First-principles data

| crystal | symmetry | functional | formation energy [eV atom⁻¹] | experiment |
|---|---|---|---|---|
| ZnP2 | Pna21 | DFT (r2SCAN) | -0.33 | ZnP2 (phase not stated): formation enthalpy -101.7 kJ/mol (298 K, relative to white phosphorus) |